DFT results

At the r2SCAN level, CaGa2Ni3 (P6/mmm) shows an electronic density of states at the Fermi level N(E_F) of 0.28 per eV per atom.
According to r2SCAN, Ir6Sc5Ti (Immm) has a color coordinate L* of 74, an a* value of 6, a CIE 1976 b* coordinate of 10 and a colour coordinate C* (CIELAB) of 12.
According to r2SCAN, As2CaNi4Sb (P4/mmm) has a ⟨q_Bader⟩(Ca) of 1.42 e, a ⟨q_Bader⟩(Ni) of -0.08 e, a ⟨q_Bader⟩(Sb) of 0.10 e and a ⟨q_Bader⟩(As) of -0.61 e.
According to r2SCAN+rVV10, DyCo(CN)6·4H2O (Cmcm) has a ⟨q_Bader⟩(Dy) of 2.32 e, a ⟨q_Bader⟩(Co) of 1.01 e, a ⟨q_Bader⟩(C) of 0.92 e, a ⟨q_Bader⟩(O) of -1.25 e, a ⟨q_Bader⟩(N) of -1.49 e and a ⟨q_Bader⟩(H) of 0.63 e.
According to r2SCAN, CuHgO4Pt (Imma) has an energy above hull (E_hull) of 4 meV per atom, an atomisation energy per atom of 3.67 eV per atom, a crystallographic density D_x of 9.92 g/cm³ and a DFT+SOC formation energy of -0.621 eV per atom.
At the r2SCAN level, GeNa2O6U (P4_2/m) shows a uranium electric field gradient (V_zz) of 88.4 ×10²¹ V/m², a quadrupole asymmetry parameter for uranium of 0.62, a germanium electric field gradient (V_zz) of 3.76 ×10²¹ V/m², a quadrupole asymmetry parameter for germanium of 0.00, an unsigned quadrupole coupling constant (QCC) of Ge of 17.8 MHz and a max. NQR freq. (Ge) of 2.97 MHz.
According to r2SCAN+rVV10, As2C4F18N2Zn (P2_1/c) has a C44 of 13.2 GPa, a C55 of 8.1 GPa, a C66 of 9.6 GPa, a C15 of 8.0 GPa, a C25 of 0.7 GPa and a C35 of -2.9 GPa.
At the r2SCAN level, AlScZn (P6_3/mmc) shows a net magnetization of 0.045 T and a spin polarization at the Fermi level of -12 %.
According to r2SCAN, IrRhSc2 (P4/mmm) has a Sc 3d electron count per atom (filled states) of 1.8, an occupied Sc 3d band center relative to the Fermi level of -2.91 eV, a Rh 4d electron count per atom (filled states) of 8.4, an occupied Rh 4d band center relative to the Fermi level of -2.95 eV, an Ir 5d electron count per atom (filled states) of 8.1 and an occupied Ir 5d band center relative to the Fermi level of -3.16 eV.
At the r2SCAN level, F11In2Zr (Ibam) shows a net magnetic moment μ of 0.07 μB per atom.
At the r2SCAN level, Au3Mg2 (I4/mmm) shows a bulk modulus of 102 GPa.
According to r2SCAN+U shifted to the HSE06 gap, K3MnO4 (I-42m) has an index of refraction at 589 nm for light polarized perpendicular to the c-axis of 1.76 and a n (E ∥ c, λ = 589 nm) of 1.75.
According to HSE06, BaCu2Ge2O7 (Pnma) has a largest absolute integrated magnetization in any Cu atomic sphere of 0.72 μ_B.
According to r2SCAN, Ca2Mg6Zn3 (P-62m) has a real relative permittivity (n² − k²) at 633 nm of -17 and an Im(ε) at 633 nm of 6.3.
At the r2SCAN level, Ag2CdF8Ga (P2/m) shows a m*_DOS (electrons) of 6.2 m_e, a conduction-band effective DOS at 300 K of 3.8e+20 cm^-3, a CB1–CB2 separation within the CBM spin channel of 2.71 eV, an energy separation to the opposite-spin conduction band minimum of 2.09 eV, an effective mass (holes) of 7.7 m_e and a hole DOS effective mass of 7.6 m_e.
According to r2SCAN, O6PtSbZn (P-31c) has an unsigned quadrupole coupling constant (QCC) of Sb of 100 MHz, a max. NQR freq. (Sb) of 30.0 MHz, an oxygen electric field gradient (V_zz) of -11.0 ×10²¹ V/m², a quadrupole asymmetry parameter for oxygen of 0.52, an unsigned quadrupole coupling constant (QCC) of O of 6.81 MHz and a max. NQR freq. (O) of 1.95 MHz.
According to r2SCAN, AgCrTiS4 (P21/m) has an average volume per atom of 18.8 Å³ per atom.
At the r2SCAN level, GaO (P4_12_12) shows a G of 36.4 GPa, an elastic modulus (E) of 97.5 GPa, a Poisson ratio (ν) of 0.34, a crystallographic density D_x of 4.44 g/cm³, a bulk modulus of 98.0 GPa and a universal anisotropy factor A_U of 2.2.
According to r2SCAN, Au2La5Pd5 (C2/m) has a wavelength at the reflectance minimum of 470 nm and a reflectance at the dip minimum of 40 %.
According to r2SCAN, ordered BaPd3Sb0.5P0.5 (R-3m) has an unsigned quadrupole coupling constant (QCC) of Sb of 89.0 MHz, a max. NQR freq. (Sb) of 26.7 MHz, a phosphorus electric field gradient (V_zz) of 2.92 ×10²¹ V/m² and a quadrupole asymmetry parameter for phosphorus of 0.00.
According to r2SCAN+rVV10, C13H12CrO5 (P-1) has a Bader volume averaged over Cr sites of 8.9 Å^3, a Bader volume averaged over H sites of 6.3 Å^3, a Bader volume averaged over C sites of 9.4 Å^3 and a Bader volume averaged over O sites of 17.0 Å^3.
According to r2SCAN, AgCa4Pd3 (P4/mmm) has a partial DOS of Ca 3d states at E_F per eV and Ca atom of 0.23, a partial DOS of Pd 4d states at E_F per eV and Pd atom of 0.085 and a partial DOS of Ag 4d states at E_F per eV and Ag atom of 0.018.
At the r2SCAN level, the 121Sb Mössbauer parameters of CSbTi3 (Cmcm) shows an isomer shift (IS) at the Sb site relative to InSb of 1.79 mm/s, a signed quadrupole coupling constant (QCC) of Sb of -4.52 mm/s, an antimony electric field gradient (V_zz) of 10.3 ×10²¹ V/m² and a quadrupole asymmetry parameter for antimony of 0.80.
According to r2SCAN+rVV10, C4H8BF4N5 (P-1) has a closest H–N contact distance of 1.01 Å, a closest C–H contact distance of 1.09 Å, a closest C–N contact distance of 1.30 Å and a closest B–F contact distance of 1.39 Å.